ωB97M-V/C-PCM//B3LYP-D4 with no outer waters gives the binding of C₆H₄N₃⁻ to [Au(H₂O)₂]⁺ in water to form [Au(C₆H₄N₃)(H₂O)] and H₂O (ligand, in any protonation state: benzotriazole) (remark: the same calculation in ωB97M-V/SMD missed its lab check) a log10 K_assoc at T = 25 °C of 20.7.

rev-vdW-DF2//r²SCAN+rVV10 gives the reaction O-H* + Ru(EtCp)(NC4H4) → O-Ru(NC4H4)* + EtCpH (Ru(EtCp)(NC4H4) = (ethylcyclopentadienyl)(pyrrolyl)ruthenium) on TiN(111), with a full layer of O in the places of the next N, and H on one O in three (0.93 nm² cell) (remark: not checked against measurements) a reaction energy to the adsorbed products, relative to the separated reactants of 0.97 eV, a reaction energy between isolated reactants and isolated products of 1.30 eV and a by-product desorption energy of 0.33 eV.

scalar-relativistic ωB97M-V predicts that an isolated system of one neutral sulfur atom and one neutral rhodium atom (lowest electronic state found, classical scattering, repulsive part of the potential, vs. center-of-mass energy) (remark: not checked against measurements) has a momentum transfer cross-section σmt at a collision energy of 100 eV of 3.61 Å², a momentum transfer cross-section σmt at a collision energy of 300 eV of 2.32 Å², a momentum transfer cross-section σmt at a collision energy of 1000 eV of 1.21 Å² and a momentum transfer cross-section σmt at a collision energy of 3000 eV of 0.588 Å².

rev-vdW-DF2//r²SCAN+rVV10 gives the etch step *Ir + *OH + HCl(g) → *Ir-Cl + H2O(g) (HCl turning OH into H2O; once the site has reacted with 1 HCl) on bare IrO₂(110) surface (cell area 1.20 nm²) (remark: not checked against measurements; its electronic state is in doubt) a ΔE (separated reactants → separated products) of 0.70 eV.